Relaxed structures from a DFT study of the ligand transfer F* + HBr → Br* + HF, which hands Br to a top Zr atom (originally bonded to 6 F) on β-ZrF4(100)

They can include metastable forms and reference structures, such as a clean host or a free molecule. Learned potentials proposed many of the starting structures, and made any amorphous part.

A slab (128 F and 32 Zr atoms), relaxed in r2SCAN+rVV10 with the first 54 atoms held:
160
Lattice="12.5928 0 0 3.1541 12.1914 0 0 0 27.5" pbc="T T F"
F 8.293 0.229 6.013
F 3.203 1.425 6
F 3.574 6.325 6.014
F 11.076 7.521 6
F 10.513 4.226 6.604
F 6.764 6.041 6.618
F 5.794 10.322 6.604
F 14.638 12.137 6.618
F 1.495 4.386 6.896
F 9.369 10.482 6.896
F 5.878 0.895 7.079
F 13.751 6.991 7.079
F 4.005 3.724 7.285
F 11.879 9.819 7.285
Zr 4.113 1.719 7.613
Zr 2.83 5.574 7.57
Zr 11.987 7.815 7.613
Zr 10.704 11.67 7.57
F 10.845 2.102 8.087
F 6.126 8.197 8.087
F 8.74 5.354 8.188
F 4.021 11.45 8.188
F 11.486 5.972 8.32
F 6.767 12.068 8.32
F 4.787 5.819 8.4
F 12.66 11.915 8.4
Zr 11.532 0.152 8.48
Zr 10.416 4.125 8.471
Zr 6.812 6.248 8.48
Zr 5.697 10.221 8.471
F 7.436 0.999 9.049
F 2.662 2.151 9
F 2.717 7.094 9.049
F 10.536 8.247 9.001
F 0.376 1.393 9.327
F 5.309 2.244 9.284
F 8.855 3.015 9.265
F 12.305 3.808 9.312
F 6.688 4.335 9.289
F 8.249 7.488 9.327
F 13.182 8.34 9.285
F 4.135 9.111 9.265
F 7.586 9.904 9.312
F 14.561 10.431 9.289
F 2.225 4.56 9.396
F 10.1 10.656 9.396
F 10.72 0.757 10.428
Zr 7.088 2.545 10.386
Zr 1.327 2.974 10.4
F 10.132 5.055 10.414
F 6.001 6.853 10.428
Zr 2.369 8.641 10.386
Zr 9.201 9.069 10.4
F 5.413 11.15 10.414
F 6.208 0.953 11.438
F 1.831 1.192 11.447
F 14.08 7.049 11.438
F 9.704 7.288 11.448
F 8.64 1.644 11.491
F 3.089 3.341 11.5
F 8.029 4.055 11.461
F 13.39 4.644 11.537
F 3.921 7.74 11.491
F 10.964 9.435 11.498
F 3.31 10.151 11.46
F 8.671 10.739 11.538
F 12.281 2.461 11.565
F 5.623 3.476 11.557
F 7.561 8.556 11.564
F 13.498 9.571 11.558
Zr 9.381 5.39 12.344
Zr 4.662 11.486 12.344
F 12.212 0.097 12.364
Zr 10.607 1.465 12.367
F 10.291 3.487 12.39
F 7.492 6.193 12.365
Zr 5.888 7.56 12.367
F 5.571 9.583 12.39
F 5.088 5.687 12.748
F 12.963 11.783 12.748
F 11.388 5.684 12.774
F 6.668 11.78 12.771
F 2.688 5.174 13.134
F 10.562 11.271 13.129
F 4.607 1.789 13.154
Zr 4.303 3.818 13.178
Zr 13.402 5.988 13.154
F 12.479 7.884 13.159
Zr 12.175 9.914 13.177
Zr 8.682 12.084 13.154
F 1.508 0.66 13.963
F 6.911 1.262 13.959
F 9.302 1.79 13.983
F 13.083 4.036 14.028
F 8.616 4.336 14.023
F 9.381 6.755 13.963
F 2.193 7.361 13.953
F 4.585 7.886 13.984
F 8.363 10.137 14.032
F 3.895 10.432 14.022
F 11.804 1.856 14.083
F 2.674 2.843 14.064
F 6.221 3.654 14.072
F 7.087 7.953 14.083
F 10.542 8.941 14.058
F 14.093 9.753 14.074
F 4.867 0.182 15.091
Zr 0.973 2.311 15.136
Zr 7.819 2.721 15.122
F 4.168 4.629 15.108
F 12.751 6.271 15.093
Zr 8.847 8.407 15.135
Zr 3.099 8.817 15.12
F 12.037 10.724 15.107
F 9.579 3.192 16.127
F 4.859 9.288 16.126
F 0.233 0.663 16.234
F 8.221 0.949 16.21
F 2.602 1.475 16.236
F 6.049 2.198 16.194
F 8.113 6.76 16.238
F 3.501 7.044 16.208
F 10.484 7.57 16.226
F 13.923 8.292 16.192
F 1.87 3.906 16.254
F 9.744 9.996 16.257
F 12.156 3.035 16.472
F 7.356 4.222 16.519
F 7.435 9.131 16.47
F 15.229 10.316 16.519
Zr 4.488 1.117 17.041
Zr 12.363 7.212 17.041
Zr 3.336 5.136 17.05
F 11.44 5.358 17.119
Zr 11.209 11.231 17.051
F 6.72 11.454 17.119
F 5.392 5.711 17.202
F 13.264 11.805 17.202
F 4.106 3.206 17.332
F 11.981 9.302 17.334
F 14.079 6.06 17.436
F 9.357 12.154 17.431
Zr 7.302 5.733 17.908
Zr 15.175 11.828 17.908
Zr 10.713 3.526 17.952
Zr 5.994 9.622 17.951
F 9.217 5.126 18.235
F 4.497 11.224 18.234
F 11.667 1.551 18.442
F 6.946 7.648 18.441
F 9.23 2.532 18.631
F 4.509 8.629 18.628
F 4.276 1.12 18.903
F 3.46 5.204 18.918
F 12.146 7.216 18.903
F 11.329 11.301 18.919
F 11.634 4.056 19.505
F 6.791 4.926 19.522
F 6.913 10.152 19.504
F 14.662 11.02 19.52

A slab (1 Br, 128 F, 1 H and 32 Zr atoms), relaxed in r2SCAN+rVV10 with the first 54 atoms held:
162
Lattice="12.5928 0 0 3.1541 12.1914 0 0 0 27.5" pbc="T T F"
F 8.293 0.229 6.013
F 3.203 1.425 6
F 3.574 6.325 6.014
F 11.076 7.521 6
F 10.513 4.226 6.604
F 6.764 6.041 6.618
F 5.794 10.322 6.604
F 14.638 12.137 6.618
F 1.495 4.386 6.896
F 9.369 10.482 6.896
F 5.878 0.895 7.079
F 13.751 6.991 7.079
F 4.005 3.724 7.285
F 11.879 9.819 7.285
Zr 4.113 1.719 7.613
Zr 2.83 5.574 7.57
Zr 11.987 7.815 7.613
Zr 10.704 11.67 7.57
F 10.845 2.102 8.087
F 6.126 8.197 8.087
F 8.74 5.354 8.188
F 4.021 11.45 8.188
F 11.486 5.972 8.32
F 6.767 12.068 8.32
F 4.787 5.819 8.4
F 12.66 11.915 8.4
Zr 11.532 0.152 8.48
Zr 10.416 4.125 8.471
Zr 6.812 6.248 8.48
Zr 5.697 10.221 8.471
F 7.436 0.999 9.049
F 2.662 2.151 9
F 2.717 7.094 9.049
F 10.536 8.247 9.001
F 0.376 1.393 9.327
F 5.309 2.244 9.284
F 8.855 3.015 9.265
F 12.305 3.808 9.312
F 6.688 4.335 9.289
F 8.249 7.488 9.327
F 13.182 8.34 9.285
F 4.135 9.111 9.265
F 7.586 9.904 9.312
F 14.561 10.431 9.289
F 2.225 4.56 9.396
F 10.1 10.656 9.396
F 10.72 0.757 10.428
Zr 7.088 2.545 10.386
Zr 1.327 2.974 10.4
F 10.132 5.055 10.414
F 6.001 6.853 10.428
Zr 2.369 8.641 10.386
Zr 9.201 9.069 10.4
F 5.413 11.15 10.414
F 1.832 1.195 11.448
F 14.088 7.046 11.438
F 9.703 7.286 11.448
F 6.206 0.961 11.452
F 8.64 1.644 11.49
F 3.097 3.345 11.493
F 8.028 4.054 11.462
F 13.399 4.64 11.547
F 3.923 7.74 11.486
F 10.964 9.429 11.492
F 3.311 10.153 11.458
F 8.662 10.743 11.531
F 12.28 2.462 11.565
F 5.622 3.474 11.558
F 7.561 8.556 11.562
F 13.501 9.575 11.556
Zr 9.382 5.39 12.343
Zr 4.66 11.488 12.345
F 12.21 0.099 12.364
Zr 10.609 1.464 12.367
F 10.288 3.486 12.393
F 7.494 6.194 12.366
Zr 5.887 7.563 12.368
F 5.573 9.588 12.389
F 12.962 11.782 12.744
F 5.097 5.684 12.757
F 11.39 5.682 12.77
F 6.666 11.785 12.775
F 2.696 5.189 13.141
F 12.478 7.883 13.133
F 10.557 11.262 13.105
F 4.613 1.79 13.186
Zr 4.3 3.817 13.174
Zr 13.404 5.995 13.158
Zr 12.174 9.912 13.17
Zr 8.677 12.073 13.159
F 1.496 0.661 13.964
F 6.915 1.228 13.988
F 9.293 1.781 13.979
F 2.645 2.856 14.024
F 8.617 4.331 14.027
F 9.385 6.749 13.963
F 2.178 7.369 13.974
F 4.573 7.889 13.97
F 8.375 10.125 14.022
F 3.891 10.433 14.017
F 11.804 1.863 14.09
F 6.238 3.642 14.062
F 13.072 4.065 14.05
F 7.085 7.963 14.076
F 10.554 8.925 14.065
F 14.08 9.751 14.086
F 4.865 0.152 15.101
Zr 0.976 2.323 15.141
Zr 7.81 2.71 15.111
F 4.186 4.598 15.113
F 12.73 6.312 15.096
Zr 8.852 8.398 15.136
Zr 3.105 8.831 15.135
F 12.013 10.735 15.087
F 9.627 3.185 16.076
F 4.885 9.264 16.103
F 2.644 1.489 16.186
F 6.047 2.2 16.185
F 1.893 3.913 16.247
F 8.059 6.756 16.195
F 3.517 7.027 16.189
F 10.467 7.535 16.247
F 13.947 8.317 16.235
F 0.28 0.686 16.27
F 8.263 0.977 16.255
F 9.757 9.979 16.252
F 12.185 3.05 16.488
F 7.415 4.197 16.546
F 7.448 9.149 16.47
F 2.686 10.354 16.507
Zr 4.495 1.108 17.044
Zr 12.376 7.225 17.042
Zr 11.224 11.226 17.044
Zr 3.351 5.134 17.055
F 11.494 5.343 17.131
F 5.411 5.692 17.229
F 6.693 11.47 17.183
F 13.281 11.641 17.167
F 11.953 9.275 17.343
F 4.109 3.199 17.354
F 14.094 6.068 17.426
F 9.371 12.144 17.392
Zr 10.621 3.582 17.876
Zr 7.329 5.737 17.916
Zr 5.993 9.563 17.949
Zr 15.185 11.877 17.926
F 11.124 1.522 18.166
F 9.301 5.324 18.194
F 4.442 11.003 18.228
F 7.067 7.651 18.459
F 4.596 8.405 18.558
F 9.018 2.892 18.662
F 4.395 1.126 18.919
F 3.436 5.182 18.928
F 12.159 7.184 18.908
F 11.327 11.313 18.914
F 11.807 3.783 19.406
F 6.823 10.132 19.544
F 14.613 11.086 19.529
Br 1.219 1.43 19.554
H 12.917 2.581 19.65
F 6.876 4.952 19.556

A slab (1 Br, 128 F, 1 H and 32 Zr atoms), relaxed in r2SCAN+rVV10 with the first 54 atoms held:
162
Lattice="12.5928 0 0 3.1541 12.1914 0 0 0 27.5" pbc="T T F"
F 8.293 0.229 6.013
F 3.203 1.425 6
F 3.574 6.325 6.014
F 11.076 7.521 6
F 10.513 4.226 6.604
F 6.764 6.041 6.618
F 5.794 10.322 6.604
F 14.638 12.137 6.618
F 1.495 4.386 6.896
F 9.369 10.482 6.896
F 5.878 0.895 7.079
F 13.751 6.991 7.079
F 4.005 3.724 7.285
F 11.879 9.819 7.285
Zr 4.113 1.719 7.613
Zr 2.83 5.574 7.57
Zr 11.987 7.815 7.613
Zr 10.704 11.67 7.57
F 10.845 2.102 8.087
F 6.126 8.197 8.087
F 8.74 5.354 8.188
F 4.021 11.45 8.188
F 11.486 5.972 8.32
F 6.767 12.068 8.32
F 4.787 5.819 8.4
F 12.66 11.915 8.4
Zr 11.532 0.152 8.48
Zr 10.416 4.125 8.471
Zr 6.812 6.248 8.48
Zr 5.697 10.221 8.471
F 7.436 0.999 9.049
F 2.662 2.151 9
F 2.717 7.094 9.049
F 10.536 8.247 9.001
F 0.376 1.393 9.327
F 5.309 2.244 9.284
F 8.855 3.015 9.265
F 12.305 3.808 9.312
F 6.688 4.335 9.289
F 8.249 7.488 9.327
F 13.182 8.34 9.285
F 4.135 9.111 9.265
F 7.586 9.904 9.312
F 14.561 10.431 9.289
F 2.225 4.56 9.396
F 10.1 10.656 9.396
F 10.72 0.757 10.428
Zr 7.088 2.545 10.386
Zr 1.327 2.974 10.4
F 10.132 5.055 10.414
F 6.001 6.853 10.428
Zr 2.369 8.641 10.386
Zr 9.201 9.069 10.4
F 5.413 11.15 10.414
F 6.205 0.959 11.45
F 1.833 1.195 11.449
F 14.086 7.045 11.436
F 9.703 7.287 11.448
F 8.639 1.644 11.488
F 3.095 3.346 11.495
F 8.028 4.056 11.459
F 13.398 4.639 11.547
F 3.922 7.739 11.488
F 10.963 9.431 11.493
F 3.311 10.152 11.459
F 8.663 10.744 11.532
F 12.281 2.461 11.567
F 5.622 3.472 11.56
F 7.56 8.557 11.562
F 13.501 9.573 11.556
Zr 9.381 5.389 12.343
Zr 4.66 11.488 12.347
F 12.21 0.099 12.364
Zr 10.608 1.463 12.366
F 10.288 3.485 12.391
F 7.493 6.195 12.366
Zr 5.885 7.562 12.368
F 5.572 9.587 12.389
F 12.963 11.781 12.742
F 5.095 5.683 12.758
F 11.389 5.682 12.77
F 6.665 11.784 12.781
F 2.694 5.186 13.147
F 12.476 7.883 13.135
F 10.559 11.264 13.109
F 4.61 1.787 13.183
Zr 4.3 3.816 13.178
Zr 13.403 5.994 13.155
Zr 12.175 9.913 13.172
Zr 8.68 12.076 13.154
F 1.492 0.659 13.969
F 6.911 1.23 13.988
F 9.291 1.777 13.974
F 2.644 2.853 14.028
F 13.07 4.061 14.048
F 8.613 4.332 14.019
F 9.384 6.75 13.963
F 2.18 7.374 13.961
F 4.575 7.889 13.974
F 8.373 10.132 14.024
F 3.891 10.431 14.019
F 11.801 1.858 14.093
F 6.233 3.64 14.066
F 7.086 7.966 14.074
F 10.551 8.929 14.063
F 14.082 9.753 14.084
F 4.866 0.159 15.105
Zr 0.97 2.324 15.143
Zr 7.819 2.712 15.117
F 4.183 4.591 15.12
F 12.738 6.308 15.092
Zr 8.85 8.4 15.133
Zr 3.099 8.826 15.133
F 12.019 10.73 15.094
F 9.613 3.187 16.068
F 4.88 9.264 16.108
F 8.254 0.961 16.246
F 2.649 1.483 16.184
F 6.052 2.196 16.193
F 8.058 6.759 16.195
F 3.506 7.023 16.186
F 10.462 7.548 16.244
F 13.939 8.311 16.227
F 9.75 9.995 16.25
F 0.288 0.685 16.285
F 1.893 3.904 16.252
F 12.178 3.044 16.491
F 7.399 4.21 16.532
F 7.449 9.144 16.47
F 15.267 10.348 16.509
Zr 4.497 1.102 17.026
Zr 12.368 7.215 17.042
Zr 11.221 11.222 17.05
Zr 3.348 5.13 17.059
F 11.474 5.347 17.106
F 5.403 5.705 17.222
F 6.698 11.458 17.157
F 13.278 11.656 17.191
F 11.953 9.276 17.342
F 4.114 3.185 17.362
F 14.091 6.062 17.428
F 9.361 12.153 17.424
Zr 10.633 3.577 17.907
Zr 7.324 5.737 17.912
Zr 5.991 9.557 17.942
Zr 15.189 11.866 17.93
F 11.186 1.519 18.228
F 9.281 5.315 18.206
F 4.451 11.015 18.212
F 7.06 7.656 18.466
F 9.004 2.848 18.611
F 4.589 8.414 18.563
F 4.283 1.086 18.917
F 3.444 5.176 18.93
F 12.153 7.183 18.906
F 11.314 11.299 18.921
F 11.686 3.884 19.452
F 6.833 4.928 19.531
F 6.786 10.182 19.539
F 14.648 11.074 19.543
Br 1.167 1.547 19.62
H 2.416 0.843 19.653

A slab (1 Br, 128 F, 1 H and 32 Zr atoms), relaxed in r2SCAN+rVV10 with the first 54 atoms held:
162
Lattice="12.5928 0 0 3.1541 12.1914 0 0 0 27.5" pbc="T T F"
F 8.293 0.229 6.013
F 3.203 1.425 6
F 3.574 6.325 6.014
F 11.076 7.521 6
F 10.513 4.226 6.604
F 6.764 6.041 6.618
F 5.794 10.322 6.604
F 14.638 12.137 6.618
F 1.495 4.386 6.896
F 9.369 10.482 6.896
F 5.878 0.895 7.079
F 13.751 6.991 7.079
F 4.005 3.724 7.285
F 11.879 9.819 7.285
Zr 4.113 1.719 7.613
Zr 2.83 5.574 7.57
Zr 11.987 7.815 7.613
Zr 10.704 11.67 7.57
F 10.845 2.102 8.087
F 6.126 8.197 8.087
F 8.74 5.354 8.188
F 4.021 11.45 8.188
F 11.486 5.972 8.32
F 6.767 12.068 8.32
F 4.787 5.819 8.4
F 12.66 11.915 8.4
Zr 11.532 0.152 8.48
Zr 10.416 4.125 8.471
Zr 6.812 6.248 8.48
Zr 5.697 10.221 8.471
F 7.436 0.999 9.049
F 2.662 2.151 9
F 2.717 7.094 9.049
F 10.536 8.247 9.001
F 0.376 1.393 9.327
F 5.309 2.244 9.284
F 8.855 3.015 9.265
F 12.305 3.808 9.312
F 6.688 4.335 9.289
F 8.249 7.488 9.327
F 13.182 8.34 9.285
F 4.135 9.111 9.265
F 7.586 9.904 9.312
F 14.561 10.431 9.289
F 2.225 4.56 9.396
F 10.1 10.656 9.396
F 10.72 0.757 10.428
Zr 7.088 2.545 10.386
Zr 1.327 2.974 10.4
F 10.132 5.055 10.414
F 6.001 6.853 10.428
Zr 2.369 8.641 10.386
Zr 9.201 9.069 10.4
F 5.413 11.15 10.414
F 6.208 0.959 11.448
F 14.068 7.046 11.429
F 9.712 7.288 11.447
F 1.833 1.194 11.46
F 8.642 1.647 11.486
F 3.093 3.351 11.495
F 8.031 4.055 11.454
F 13.398 4.637 11.545
F 3.915 7.73 11.494
F 10.968 9.442 11.481
F 13.492 9.571 11.541
F 3.309 10.145 11.474
F 8.664 10.744 11.537
F 12.285 2.456 11.572
F 5.623 3.476 11.561
F 7.571 8.548 11.566
Zr 9.381 5.389 12.337
F 12.212 0.089 12.372
Zr 10.612 1.463 12.367
F 10.295 3.485 12.392
F 7.49 6.19 12.36
Zr 5.883 7.559 12.367
F 5.58 9.579 12.354
Zr 4.664 11.484 12.35
F 12.958 11.784 12.73
F 5.088 5.684 12.769
F 11.389 5.685 12.776
F 6.661 11.782 12.792
F 10.562 11.277 13.118
F 4.602 1.787 13.164
Zr 4.295 3.813 13.179
F 2.69 5.186 13.16
Zr 13.403 5.993 13.156
F 12.47 7.889 13.162
Zr 12.178 9.917 13.16
Zr 8.68 12.084 13.157
F 2.185 7.403 13.91
F 1.479 0.642 13.997
F 6.906 1.245 13.986
F 9.292 1.775 13.966
F 2.636 2.841 14.027
F 13.07 4.042 14.038
F 8.606 4.33 14.004
F 9.374 6.742 13.955
F 4.597 7.902 13.996
F 10.514 8.942 13.998
F 14.108 9.781 14.028
F 8.354 10.156 14.026
F 3.979 10.403 14.042
F 11.798 1.831 14.109
F 6.226 3.638 14.068
F 7.093 7.968 14.065
F 4.877 0.199 15.107
Zr 7.827 2.715 15.111
F 4.17 4.558 15.125
F 12.794 6.288 15.102
Zr 8.862 8.41 15.1
Zr 3.074 8.833 15.119
F 12.025 10.684 15.098
Zr 0.964 2.319 15.153
F 9.602 3.199 16.05
F 3.421 6.974 16.137
F 8.262 0.943 16.227
F 2.671 1.499 16.197
F 6.081 2.235 16.228
F 8.08 6.82 16.218
F 10.496 7.552 16.164
F 13.91 8.342 16.194
F 9.734 9.99 16.234
F 1.886 3.9 16.267
F 4.802 9.043 16.321
F 0.326 0.7 16.402
F 7.423 9.197 16.414
F 2.716 10.426 16.351
F 12.176 3.073 16.454
F 7.406 4.255 16.498
Zr 4.519 1.158 17.044
Zr 3.332 5.134 17.055
F 11.447 5.354 17.07
Zr 12.362 7.214 17.052
Zr 11.207 11.211 17.053
F 6.75 11.461 17.13
F 5.389 5.707 17.151
F 11.895 9.254 17.349
F 13.237 11.592 17.265
F 4.122 3.222 17.408
F 9.359 12.162 17.407
F 14.067 6.069 17.469
Zr 10.617 3.586 17.902
Zr 7.303 5.755 17.88
Zr 6.069 9.68 17.903
F 11.043 1.533 18.038
Zr 15.164 11.873 17.971
F 4.514 11.009 18.107
F 9.257 5.383 18.196
F 6.835 7.686 18.352
F 8.945 2.942 18.606
F 4.29 1.089 18.904
F 3.499 5.326 18.916
F 12.048 7.151 18.901
F 11.254 11.269 18.929
F 4.571 8.592 19.027
H 3.606 8.963 19.202
F 11.689 3.886 19.422
Br 14.502 9.622 19.354
F 6.792 5.055 19.539
F 6.984 10.102 19.485
F 12.609 0.353 19.624

A slab (1 Br, 128 F, 1 H and 32 Zr atoms), relaxed in r2SCAN+rVV10 with the first 54 atoms held:
162
Lattice="12.5928 0 0 3.1541 12.1914 0 0 0 27.5" pbc="T T F"
F 8.293 0.229 6.013
F 3.203 1.425 6
F 3.574 6.325 6.014
F 11.076 7.521 6
F 10.513 4.226 6.604
F 6.764 6.041 6.618
F 5.794 10.322 6.604
F 14.638 12.137 6.618
F 1.495 4.386 6.896
F 9.369 10.482 6.896
F 5.878 0.895 7.079
F 13.751 6.991 7.079
F 4.005 3.724 7.285
F 11.879 9.819 7.285
Zr 4.113 1.719 7.613
Zr 2.83 5.574 7.57
Zr 11.987 7.815 7.613
Zr 10.704 11.67 7.57
F 10.845 2.102 8.087
F 6.126 8.197 8.087
F 8.74 5.354 8.188
F 4.021 11.45 8.188
F 11.486 5.972 8.32
F 6.767 12.068 8.32
F 4.787 5.819 8.4
F 12.66 11.915 8.4
Zr 11.532 0.152 8.48
Zr 10.416 4.125 8.471
Zr 6.812 6.248 8.48
Zr 5.697 10.221 8.471
F 7.436 0.999 9.049
F 2.662 2.151 9
F 2.717 7.094 9.049
F 10.536 8.247 9.001
F 0.376 1.393 9.327
F 5.309 2.244 9.284
F 8.855 3.015 9.265
F 12.305 3.808 9.312
F 6.688 4.335 9.289
F 8.249 7.488 9.327
F 13.182 8.34 9.285
F 4.135 9.111 9.265
F 7.586 9.904 9.312
F 14.561 10.431 9.289
F 2.225 4.56 9.396
F 10.1 10.656 9.396
F 10.72 0.757 10.428
Zr 7.088 2.545 10.386
Zr 1.327 2.974 10.4
F 10.132 5.055 10.414
F 6.001 6.853 10.428
Zr 2.369 8.641 10.386
Zr 9.201 9.069 10.4
F 5.413 11.15 10.414
F 6.207 0.953 11.436
F 1.833 1.198 11.445
F 9.705 7.28 11.45
F 8.637 1.644 11.509
F 3.092 3.345 11.499
F 5.621 3.477 11.547
F 8.028 4.048 11.481
F 13.399 4.651 11.54
F 14.08 7.06 11.452
F 3.922 7.732 11.48
F 10.963 9.431 11.491
F 13.492 9.583 11.55
F 3.312 10.14 11.465
F 8.667 10.737 11.536
F 12.276 2.464 11.552
F 7.568 8.549 11.564
F 12.212 0.091 12.338
Zr 9.386 5.388 12.35
Zr 4.662 11.488 12.34
Zr 10.61 1.464 12.365
F 10.29 3.487 12.386
F 7.497 6.186 12.38
Zr 5.887 7.563 12.365
F 5.578 9.584 12.376
F 5.101 5.684 12.751
F 11.391 5.684 12.781
F 6.67 11.784 12.764
F 12.96 11.796 12.778
F 2.701 5.194 13.128
F 10.559 11.266 13.122
F 4.613 1.793 13.157
Zr 4.301 3.822 13.17
Zr 13.406 5.994 13.17
F 12.478 7.884 13.168
Zr 12.176 9.91 13.169
Zr 8.678 12.08 13.151
F 6.925 1.258 13.947
F 1.509 0.666 13.953
F 9.334 1.824 14.036
F 11.824 1.852 14.036
F 6.24 3.644 14.048
F 13.098 4.06 14.014
F 9.384 6.742 13.967
F 2.17 7.361 13.994
F 4.567 7.889 13.957
F 10.525 8.922 14.032
F 8.362 10.142 14.036
F 3.918 10.441 14.016
F 2.674 2.858 14.056
F 8.674 4.314 14.087
F 7.086 7.969 14.075
F 14.106 9.758 14.056
F 4.87 0.187 15.083
Zr 0.972 2.322 15.127
Zr 7.796 2.706 15.116
F 4.179 4.622 15.107
F 12.733 6.283 15.133
Zr 8.853 8.404 15.131
Zr 3.112 8.842 15.131
F 12.015 10.658 15.096
F 4.899 9.238 16.094
F 0.217 0.711 16.233
F 8.223 0.904 16.187
F 2.603 1.479 16.218
F 6.063 2.18 16.202
F 8.086 6.763 16.187
F 3.49 7.043 16.184
F 10.505 7.519 16.242
F 13.927 8.368 16.226
F 12.065 3.091 16.296
F 1.849 3.909 16.27
F 9.756 9.962 16.256
F 9.445 3.08 16.433
F 7.291 4.265 16.432
F 7.451 9.132 16.48
F 2.719 10.371 16.486
Zr 4.476 1.104 17.047
Zr 3.331 5.137 17.046
Zr 11.217 11.217 17.049
Zr 12.405 7.269 17.066
F 6.714 11.458 17.136
F 13.28 11.582 17.128
F 5.368 5.755 17.221
F 4.109 3.205 17.31
F 11.578 5.363 17.331
F 14.113 6.107 17.435
F 11.926 9.287 17.405
F 9.345 12.131 17.403
Zr 7.291 5.743 17.862
Zr 5.985 9.587 17.948
Zr 15.18 11.891 17.919
F 10.942 1.497 18.046
Zr 10.763 3.589 17.952
F 9.232 5.168 18.053
F 4.467 11.048 18.162
F 7.048 7.631 18.47
F 4.588 8.446 18.583
F 4.322 1.14 18.913
F 0.683 1.176 18.909
F 12.581 3.369 18.879
F 3.444 5.163 18.916
F 12.252 7.262 18.942
F 11.328 11.417 18.911
H 12.989 2.193 18.962
F 6.882 4.781 19.423
F 6.882 10.128 19.514
F 9.96 3.319 19.635
Br 14.466 10.78 20.017

A slab (1 Br, 128 F, 1 H and 32 Zr atoms), relaxed in r2SCAN+rVV10 with the first 54 atoms held:
162
Lattice="12.5928 0 0 3.1541 12.1914 0 0 0 27.5" pbc="T T F"
F 8.293 0.229 6.013
F 3.203 1.425 6
F 3.574 6.325 6.014
F 11.076 7.521 6
F 10.513 4.226 6.604
F 6.764 6.041 6.618
F 5.794 10.322 6.604
F 14.638 12.137 6.618
F 1.495 4.386 6.896
F 9.369 10.482 6.896
F 5.878 0.895 7.079
F 13.751 6.991 7.079
F 4.005 3.724 7.285
F 11.879 9.819 7.285
Zr 4.113 1.719 7.613
Zr 2.83 5.574 7.57
Zr 11.987 7.815 7.613
Zr 10.704 11.67 7.57
F 10.845 2.102 8.087
F 6.126 8.197 8.087
F 8.74 5.354 8.188
F 4.021 11.45 8.188
F 11.486 5.972 8.32
F 6.767 12.068 8.32
F 4.787 5.819 8.4
F 12.66 11.915 8.4
Zr 11.532 0.152 8.48
Zr 10.416 4.125 8.471
Zr 6.812 6.248 8.48
Zr 5.697 10.221 8.471
F 7.436 0.999 9.049
F 2.662 2.151 9
F 2.717 7.094 9.049
F 10.536 8.247 9.001
F 0.376 1.393 9.327
F 5.309 2.244 9.284
F 8.855 3.015 9.265
F 12.305 3.808 9.312
F 6.688 4.335 9.289
F 8.249 7.488 9.327
F 13.182 8.34 9.285
F 4.135 9.111 9.265
F 7.586 9.904 9.312
F 14.561 10.431 9.289
F 2.225 4.56 9.396
F 10.1 10.656 9.396
F 10.72 0.757 10.428
Zr 7.088 2.545 10.386
Zr 1.327 2.974 10.4
F 10.132 5.055 10.414
F 6.001 6.853 10.428
Zr 2.369 8.641 10.386
Zr 9.201 9.069 10.4
F 5.413 11.15 10.414
F 6.198 0.956 11.449
F 1.836 1.194 11.444
F 14.09 7.041 11.431
F 9.699 7.284 11.445
F 8.633 1.641 11.489
F 3.102 3.352 11.485
F 8.025 4.057 11.459
F 3.923 7.74 11.487
F 10.952 9.427 11.511
F 3.312 10.152 11.459
F 8.656 10.747 11.53
F 12.279 2.461 11.562
F 5.622 3.466 11.558
F 13.406 4.634 11.558
F 7.56 8.558 11.561
F 13.504 9.575 11.563
Zr 9.382 5.389 12.344
Zr 4.657 11.485 12.345
F 12.204 0.096 12.36
Zr 10.603 1.463 12.362
F 10.282 3.482 12.385
F 7.496 6.196 12.375
Zr 5.887 7.562 12.372
F 5.572 9.586 12.391
F 12.959 11.782 12.737
F 5.097 5.679 12.757
F 11.391 5.678 12.762
F 6.666 11.778 12.792
F 12.469 7.887 13.109
F 10.558 11.257 13.106
Zr 8.683 12.072 13.148
F 4.607 1.785 13.194
Zr 4.297 3.814 13.171
F 2.698 5.199 13.155
Zr 13.403 6.006 13.155
Zr 12.181 9.919 13.188
F 1.48 0.66 13.943
F 6.913 1.221 13.981
F 9.289 1.774 13.98
F 2.614 2.86 13.985
F 8.619 4.336 14.024
F 9.406 6.764 13.961
F 2.173 7.388 13.966
F 4.575 7.882 13.973
F 8.396 10.127 14.032
F 3.89 10.423 14.024
F 11.794 1.881 14.071
F 6.242 3.639 14.051
F 13.064 4.091 14.071
F 7.098 7.97 14.075
F 10.592 8.936 14.128
F 14.071 9.754 14.109
F 4.864 0.161 15.111
Zr 0.958 2.327 15.121
Zr 7.81 2.71 15.117
F 4.183 4.55 15.123
F 12.715 6.348 15.084
Zr 8.863 8.391 15.146
F 12.024 10.779 15.103
Zr 3.107 8.824 15.151
F 2.656 1.447 16.097
F 9.595 3.182 16.084
F 4.894 9.22 16.114
F 0.252 0.668 16.21
F 6.011 2.173 16.159
F 8.061 6.719 16.175
F 3.509 6.993 16.175
F 8.212 0.964 16.275
F 1.914 3.854 16.27
F 10.441 7.568 16.302
F 13.965 8.305 16.259
F 9.738 10.064 16.275
F 12.177 3.044 16.475
F 7.371 4.177 16.541
F 7.474 9.086 16.485
F 2.689 10.357 16.523
Zr 4.456 1.06 17.002
Zr 3.359 5.107 17.061
F 11.483 5.355 17.113
Zr 12.378 7.215 17.052
Zr 11.238 11.236 17.075
F 6.761 11.378 17.059
F 5.403 5.694 17.219
F 13.298 11.684 17.236
F 11.966 9.292 17.319
F 4.141 3.149 17.379
F 14.094 6.032 17.406
F 6.148 0.036 17.57
Zr 10.658 3.562 17.926
Zr 7.333 5.712 17.909
Zr 6.017 9.524 17.948
Zr 15.261 11.9 17.935
F 4.521 10.994 18.148
F 11.245 1.533 18.249
F 9.283 5.293 18.201
F 7.077 7.622 18.478
F 9.031 2.819 18.622
F 4.615 8.397 18.597
F 3.485 1.077 18.738
H 2.046 1.068 18.831
F 1.063 1.178 18.787
F 3.452 5.16 18.93
F 12.208 7.213 18.918
F 11.288 11.268 18.947
F 11.655 3.959 19.475
F 6.826 4.884 19.514
F 6.897 10.157 19.493
Br 14.609 10.869 20.095
